| formula | symmetry | method | result |
|---|---|---|---|
| Ca2FePt3Si4 (calcium iron platinum silicide) | P-4m2 | DFT-r2SCAN | worst-axis ρ_0λ 70.4 ×10⁻¹⁶ Ω m² |
| AgAu4Ga2 intermetallic | C2/m | DFT-r2SCAN | worst-axis ρ_0λ 18.4 ×10⁻¹⁶ Ω m² |
| Mg2In3Bi4 intermetallic | C2/m | r2SCAN+rVV10 | worst-axis ρ_0λ 44.2 ×10⁻¹⁶ Ω m² |
| Zr3Ti2Cu3 | Immm | DFT-r2SCAN | worst-axis ρ_0λ 28.1 ×10⁻¹⁶ Ω m²; spin polarization of the current -26 % |